DFT results

NbRu₂Ni in P4/mmm | DFT (PBEsol) | mean density of states in a window of roughly ±0.2 eV centred on EF 0.824 states/eV per atom | avg. Fermi velocity vF 4.308 10⁵ m/s
C₁₀H₈ClP₃ in P1̄ | HSE06+D3(BJ) (remark: without LO-TO splitting) | highest phonon wavenumber at q = 0 (without LO–TO splitting) 3242 cm⁻¹
Ru2PtPdNi4 in Pmm2, -2% biaxial strain in the (010) plane | r2SCAN meta-GGA | a 3.608 Å | cell length b 3.835 Å | c-axis lattice parameter 7.111 Å | volumetric mass density 12.46 g/cc | mean distance to the closest neighbouring atom 2.485 Å | minimum first-shell distance around Ni 2.425 Å
GeI₃ in R3̄ | HSE06+D3 | calculated bandgap energy 2.89 eV
LaYGeN2O2 in P3m1 | DFT (PBEsol) | calculated bandgap energy 1.50 eV
NbVO₅ in P4/nmm | PET-MAD-S 1.6 (machine-learned potential) | bulk modulus K 75 GPa
ZnPbTi₄N₂ in P6̄m2, +1.6% (0001) biaxial strain | r2SCAN-L | calculated bandgap energy 0.00 eV
Ni2CuSn in Fm-3m | r2SCAN meta-GGA | mean density of states in a window of roughly ±0.2 eV centred on EF 0.518 states/eV per atom | avg. Fermi velocity vF 6.494 10⁵ m/s